## cubic yttrium oxide (Ia-3), Sb_Y center, on the Y site with 6 O neighbours at a mean 2.28 Å, net spin 0 μB at charge 0 and 1 μB at charge -1, in a metastable form at charge 0
DD-r²SCAN results
remark: one charge is never the lowest (negative U)
offset ΔQ of the potential energy curve minima for charge states 0 and -1: 6.26 amu^½ Å
maximum atomic displacement between charge states 0 and -1: 0.74 Å

## Zn substituting for Hf near the a-HfO2/a-InGa3Zn2O8 interface, 0.1 Å into the amorphous InGa3Zn2O8 from interface 1, at a site bonded to 6 O
DFT-HSE06 results
remark: one site in one model; a metastable level; includes a wider rearrangement of the stack; not converged with the cell's size; this method missed its lab check; includes rebonding
total mass-weighted displacement, 0/-1: 14.7 amu^½ Å

## alpha-alumina, Nb_Al center, net spin 2 μB at charge 0 and 3 μB at charge -1
HISS results
offset ΔQ of the potential energy curve minima for charge states 0 and -1: 1.01 amu^½ Å
maximum atomic displacement between charge states 0 and -1: 0.07 Å

## bixbyite In2O3 (Ia-3), Rh on In's site, on the In site with 6 O neighbours at a mean 2.18 Å, net spin 2 μB at charge +2 and 1 μB at charge +1
HISS results
offset ΔQ of the potential energy curve minima for charge states +2 and +1: 2.15 amu^½ Å
maximum atomic displacement between charge states +2 and +1: 0.18 Å

## wurtzite GaN (P63mc), Mn on Ga's site next to a vacancy of N, net spin 4 μB at charge +1 and 5 μB at charge 0, in a metastable form at charge +1
DFT-r2SCAN results
offset ΔQ of the potential energy curve minima for charge states +1 and 0: 2.43 amu^½ Å
maximum atomic displacement between charge states +1 and 0: 0.26 Å

## interstitial H near the interface of Si3N4 on Si(001), 1.5 Å into the amorphous Si3N4 from interface 2, bonded to 1 N at charge +1, bonded to 1 Si at charge -1
DFT-HSE06 results
remark: one site in one model; one charge is only metastable; its depth differs with its charge; this method missed its lab check; includes rebonding
total mass-weighted displacement, +1/-1: 11.4 amu^½ Å

## monoclinic gallium oxide, Zr_Ga-V_Ga pair, on the Ga site with 4 O neighbours at a mean 1.84 Å and the Ga site with 4 O neighbours at a mean 1.84 Å, net spin 1 μB at charge +1 and 2 μB at charge 0, in a metastable form at charge +1
DFT-HSE06 results
remark: it has rearranged away from the named sites; one charge is never the lowest (negative U); may be a broken-symmetry spin state; its two charges lie on unlike sites
offset ΔQ of the potential energy curve minima for charge states +1 and 0: 2.48 amu^½ Å
maximum atomic displacement between charge states +1 and 0: 0.25 Å

## an O vacancy near the interface of SiO2 on Si(110), 4.3 Å into the amorphous SiO2 from interface 1, at a site bonded to 2 Si
DFT-HSE06 results
remark: one site in one model; one charge is only metastable; this method missed its lab check; includes rebonding
total mass-weighted displacement, +1/0: 13.6 amu^½ Å

## monoclinic zirconia, C_i center, net spin 0 μB at charge +2 and 1 μB at charge +1
DFT-HSE06 results
remark: one charge is never the lowest (negative U)
offset ΔQ of the potential energy curve minima for charge states +2 and +1: 2.24 amu^½ Å
maximum atomic displacement between charge states +2 and +1: 0.17 Å

## B4 zinc oxide, N_O-H_i pair, net spin 1 μB at charge +1 and 0 μB at charge 0, in a metastable form at charge 0
HISS results
offset ΔQ of the potential energy curve minima for charge states +1 and 0: 4.06 amu^½ Å
maximum atomic displacement between charge states +1 and 0: 0.69 Å

## ZB gallium arsenide, Cl_As center, net spin 1 μB at charge +1 and 0 μB at charge 0
DD-r²SCAN results
remark: one charge is never the lowest (negative U)
offset ΔQ of the potential energy curve minima for charge states +1 and 0: 13.49 amu^½ Å
maximum atomic displacement between charge states +1 and 0: 0.92 Å

## cubic zinc selenide, Ti_Zn center, net spin 1 μB at charge +1 and 2 μB at charge 0
HISS results
offset ΔQ of the potential energy curve minima for charge states +1 and 0: 2.30 amu^½ Å
maximum atomic displacement between charge states +1 and 0: 0.09 Å

## zinc-blende cadmium telluride, Re_Cd center, net spin 4 μB at charge +1 and 5 μB at charge 0, in a metastable form at charge +1
DFT-r2SCAN results
offset ΔQ of the potential energy curve minima for charge states +1 and 0: 6.71 amu^½ Å
maximum atomic displacement between charge states +1 and 0: 0.18 Å

## low quartz (silica), P_Si-O_i pair, net spin 1 μB at charge 0 and 0 μB at charge -1, in a metastable form at charge 0
DFT-r2SCAN results
offset ΔQ of the potential energy curve minima for charge states 0 and -1: 4.37 amu^½ Å
maximum atomic displacement between charge states 0 and -1: 0.63 Å

## B1 magnesium oxide, O_i center, net spin 1 μB at charge -1 and 0 μB at charge -2
DFT-r2SCAN results
remark: one charge is never the lowest (negative U)
offset ΔQ of the potential energy curve minima for charge states -1 and -2: 4.96 amu^½ Å
maximum atomic displacement between charge states -1 and -2: 0.87 Å

## diamond cubic Si (Fd-3m), Sn on Si's site next to Te on Si's site, net spin 0 μB at charge +2 and 1 μB at charge +1
HISS results
offset ΔQ of the potential energy curve minima for charge states +2 and +1: 0.77 amu^½ Å
maximum atomic displacement between charge states +2 and +1: 0.05 Å

## wurtzite aluminum nitride, Ga_Al-V_Al pair, net spin 3 μB at charge 0 and 2 μB at charge -1
DFT-r2SCAN results
offset ΔQ of the potential energy curve minima for charge states 0 and -1: 0.92 amu^½ Å
maximum atomic displacement between charge states 0 and -1: 0.07 Å

## monoclinic hafnium oxide (P21/c), N_O-V_O pair, on the O site with 4 Hf neighbours at a mean 2.20 Å and the O site with 4 Hf neighbours at a mean 2.20 Å, net spin 0 μB at charge -1 and 1 μB at charge -2, in a metastable form at charge -2
DD-r²SCAN results
remark: the pair isn't bound at some charges
offset ΔQ of the potential energy curve minima for charge states -1 and -2: 2.27 amu^½ Å
maximum atomic displacement between charge states -1 and -2: 0.11 Å

## N on O's site near the interface of amorphous Al2O3 on amorphous InGaZn4O7, 0.3 Å into the amorphous Al2O3 from interface 1, at a site bonded to 1 Al + 1 Ga + 2 Zn
DFT-HSE06 results
remark: one site in one model; a metastable level; includes a wider rearrangement of the stack; not converged with the cell's size; this method missed its lab check; includes rebonding
total mass-weighted displacement, +1/0: 19.4 amu^½ Å

## 4H-silicon carbide, vanadium at the silicon position next to a carbon monovacancy, on the hexagonal site of C and the hexagonal site of Si, net spin 2 μB at charge +1 and 1 μB at charge 0
DFT-r2SCAN results
remark: the spin is unsure
offset ΔQ of the potential energy curve minima for charge states +1 and 0: 1.35 amu^½ Å
maximum atomic displacement between charge states +1 and 0: 0.12 Å

## HfZrO4 (Pc), N on O's site, on the O site with 2 Hf + 1 Zr neighbours at a mean 2.11 Å, net spin 1 μB at charge +2 and 0 μB at charge +1, in a metastable form at charge +2
DFT-HSE06 results
offset ΔQ of the potential energy curve minima for charge states +2 and +1: 2.95 amu^½ Å
maximum atomic displacement between charge states +2 and +1: 0.24 Å

## sinoite (disilicon dinitride oxide), P_Si center, net spin 1 μB at charge 0 and 0 μB at charge -1
DFT-HSE06 results
remark: one charge is never the lowest (negative U); it has rearranged away from the named sites
offset ΔQ of the potential energy curve minima for charge states 0 and -1: 7.02 amu^½ Å
maximum atomic displacement between charge states 0 and -1: 1.04 Å

## regular O atom (as a self-trapping site) near the interface of amorphous HfO2 on amorphous SiO2, 1.1 Å into the amorphous HfO2 from interface 1, at a site bonded to 2 Hf
DFT-HSE06 results
remark: one site in one model; the glass itself may hold the carrier; this method missed its lab check; includes rebonding
total mass-weighted displacement, +2/0: 10.7 amu^½ Å

## interstitial O near the interface of amorphous HfO2 on amorphous InGaZnO4, 6.9 Å into the amorphous InGaZnO4 from interface 2, bonded to 1 In + 1 O + 1 Zn at charge 0, bonded to 1 Ga + 3 Zn at charge -2
DFT-HSE06 results
remark: one site in one model; a metastable level; the glass itself may hold the carrier; includes a wider rearrangement of the stack; this method missed its lab check; includes rebonding
total mass-weighted displacement, 0/-1: 22.9 amu^½ Å